omega-phase Ti, uniaxially strained by -0.5% along [0001] by r2SCAN (remark: doubtful: the average over energy may be far from the value at the Fermi level itself, and can even change the other way) => density of states within about 0.2 eV of the Fermi level 0.837 states/eV per atom